Crystal & Symmetry & Method & C13 [GPa] & C33 [GPa] & C44 [GPa] & ν_H & Longitudinal wave speed c_L in a polycrystal [km s⁻¹] & Transverse wave speed c_T in a polycrystalline solid [km s⁻¹] \\
\hline
ZnAuPdLa & No. 160 & hybrid DFT (HSE06) & 58.33 & 109.1 & 26.96 & 0.337 & 3.537 & 1.754 \\